Computed values

r²SCAN predicts that Ag6AsNO8 (space group P23) (remark: doubtful: it includes the strain energy of another functional's geometry) has an energy of mixing from Ag3AsO4 and Ag3NO4 in the P-43n structure of 14.45 meV/atom.